DFT results

* Fe4Co6Mn5Ni in Fmmm: PBE (remark: doubtful) mean distance from Mn to its 12 nearest neighbours 2.503 Å